Calculated properties

formula  symmetry  system  theory  remark  result
BeSe  F-43m  slip by 1/2[110] on (001), between atomic planes 1.29 Å apart  r2SCAN  not checked against measurements  unstable stacking fault energy (also relaxed sideways) 2700 mJ/m²; fraction of the slip at the energy's maximum (also relaxed sideways) 0.5
PdSi  Pnma  slip by [100] on (010), between atomic planes 1.72 Å apart, axes b < a < c  PBEsol on r²SCAN geometries  not checked against measurements  unstable stacking fault energy (relaxed only along the normal) 1384 mJ/m²